DFT results

At the PET-OMat-S (machine-learned potential) level, V6O (P-31m) shows a K0 of 82 GPa.